When rhombohedral In2Ga3P3Bi2 [R3m] is calculated with r²SCAN, the density of states within about 0.2 eV of the Fermi level is 0.120 states/eV per atom.
We ran LDA on tetragonal LaY2Cu [P4mm] and found that its density of states within about 0.2 eV of the Fermi level is 1.452 states/eV per atom, its shear modulus (Hill average) is 22.05 GPa, its Young's modulus (Hill average) is 57.65 GPa, its elastic constant C11 is 81.44 GPa, its elastic constant C12 is 32.17 GPa and its elastic constant C13 is 40.15 GPa.